DFT results

Q: What does HSE give for rhombohedral NaBa₄YIr₂O₁₂ [R3̄m]?
A: The theoretical band gap is 1.8 eV.

Q: What does r²SCAN give for orthorhombic TiWSi [Fddd]?
A: The density is 9.75 g/cm³, the cohesive energy is 6.28 eV/atom and the states at Fermi level is 0.767 per eV per atom.

Q: What does r2SCAN+rVV10 give for rhombohedral CaNbSe₃ [R3̄]?
A: The formation energy is -1.3 eV/atom.

Q: What does HSE give for molybdenite (MoS₂) [P6₃/mmc]?
A: The theoretical least direct gap is 2.12 eV and the theoretical band gap with spin-orbit coupling is 1.44 eV.

Q: What does r²SCAN give for monoclinic Sc₄B₃Bi [Cm]?
A: The volume is 17 Å³/atom.

Task: estimate the SCAN result for tetragonal Li₆Cu₅AuAs₂OCl₂ [P4/mmm].
Answer: shear modulus 26 GPa and Young's modulus 67 GPa

Task: estimate the GGA-PBEsol result for tetragonal VFeAu [P4/nmm].
Answer: volume 14 Å³/atom

Q: What does r²SCAN give for the (213̄0) hexagonal ScTiFe₃Si surface [P6₃mc]?
A: The surface energy is 2.4 J/m2.

Task: estimate the r2SCAN+U result for monoclinic CaMnAl₂O₆ [P2₁/c] (remark: the magnetic order is undecided).
Answer: largest atomic moment 2.67 μB, magnetisation 0.36 T and lead of parallel spins over the best other order 0.0 meV per magnetic atom

Task: estimate the r2SCAN+rVV10 result for monoclinic Sc₃AsSe₆ [C2/m].
Answer: density 4.68 g/cm³, energy above competing phases 25 meV/atom and cohesive energy 4.68 eV/atom

Task: estimate the r²SCAN result for monoclinic Zn₂TiMoN₄ [Pm].
Answer: net magnetic moment 0.0 μB/atom

Task: estimate the r2SCAN+rVV10 result for orthorhombic PdTa₂O₇ [P2₁2₁2].
Answer: net magnetic moment 0.0 μB/atom

Q: What does r2SCAN+U give for rhombohedral KMoO₂ [R3̄m]?
A: The formation energy is -1.9 eV/atom.

Q: What does r2SCAN+U give for hexagonal TlFeO(CO₃) [P6₃/m]?
A: The density is 5.41 g/cm³ and the energy above competing phases is 85 meV/atom.

Q: What does r²SCAN give for hexagonal CaPd₃ [P6₃/mmc]?
A: The bulk modulus is 103 GPa.

Q: What does HSE give for In2W2O7 [C2/c]?
A: The volume is 15 Å³/atom.